Calculated properties

| Compound | System | Functional | Remark | Result |
|---|---|---|---|---|
| bare Ta(110) surface | ordered monolayer of the carboxylic acid C12H24O3 (R-COOH → RCOO* + ½ H2, R = 11-hydroxyundecyl), areal density 4.35 nm⁻², 1-molecule supercell | r2SCAN+rVV10 on rev-vdW-DF2 geometries | this kind of calculation missed its lab check; such changes were mostly too negative; a carboxylate has bent over, and binds through its carbon too | work function change upon coating -1.37 eV |
| bare Rh(111) | ordered monolayer of the amine C8H19N (R-NH2 → RNH2*, R = octyl), 5.36 molecules per nm², 1 per cell | BEEF-vdW on rev-vdW-DF2 geometries | this kind of calculation missed its lab check; such changes were mostly too negative | work function change upon coating -3.30 eV |
| bare Au(111) surface | ordered monolayer of the thiol C11H24OS (R-SH → RS* + ½ H2, R = 11-hydroxyundecyl), areal density 4.58 nm⁻², 1-molecule supercell | r2SCAN+rVV10 on rev-vdW-DF2 geometries | this kind of calculation missed its lab check; without the metal adatoms that real thiolates bind; such changes were mostly too negative; without the herringbone reconstruction | work function change upon coating -1.86 eV |
| bare Pt(111) surface | ordered monolayer of the phosphonic acid C12H24F3O3P (R-PO(OH)2 → RPO3H* + ½ H2, R = 12,12,12-trifluorododecyl), areal density 3.75 nm⁻², 1-molecule supercell | rev-vdW-DF2 | this kind of calculation missed its lab check; such changes were mostly too negative | work function change upon coating -0.85 eV |
| bare Al(111) surface | ordered monolayer of the thiol C12H23F3S (R-SH → RS* + ½ H2, R = 12,12,12-trifluorododecyl), areal density 3.63 nm⁻², 1-molecule supercell | r2SCAN+rVV10 on rev-vdW-DF2 geometries | this kind of calculation missed its lab check; such changes were mostly too negative; a thicker slab binds a little more weakly | work function change upon coating 0.14 eV |
| uncoated AlN(101̄0) substrate | ordered monolayer of the thiol C12H23F3S (R-SH → RS* + H*, R = 12,12,12-trifluorododecyl, H* on a surface anion), areal density 4.32 nm⁻², 2-molecule supercell | BEEF-vdW on rev-vdW-DF2 geometries | this kind of calculation missed its lab check; such changes were mostly too negative | coating-induced work function change Δφ from the vacuum level shift under flat-band conditions 1.53 eV |
| bare RuAl(110) | ordered monolayer of the phosphonic acid C11H25O3P (R-PO(OH)2 → RPO3H* + ½ H2, R = undecyl), 3.99 molecules per nm², 1 per cell | rev-vdW-DF2 | this kind of calculation missed its lab check; r2SCAN+rVV10's magnetism here may be an artefact; such changes were mostly too negative | work function change upon coating -1.08 eV |
| adsorbate-free anatase TiO₂(101) | ordered monolayer of the alcohol C10H5F17O (R-OH → RO* + H*, R = 1H,1H,2H,2H-perfluorodecyl, H* on a surface anion), areal density 2.58 nm⁻², 1-molecule supercell | r2SCAN+rVV10 on rev-vdW-DF2 geometries | this kind of calculation missed its lab check; such changes were mostly too negative; protons moved, so the layer isn't quite the equation's product | coating-induced work function change Δφ from the vacuum level shift under flat-band conditions -0.94 eV |